Computed values

Q: What does r2SCAN+rVV10 give for an m-ZrO2 (-111) slab in vacuum (P21/c, 6 cation layers) (bare, doped with 1 Al for Zr and 1 interstitial H per 44 Å² cell, dopants in the second cation layer) (remark: not checked against measurements)?
A: The mean effective coordination number of Al is 5.6, the mean bond length of Al is 1.939 Å, the mean Bader charge of Al is 2.52 e, the shortest distance from Al to H is 2.28 Å and the mean change in the bond vectors far from the dopants is 0.02 Å.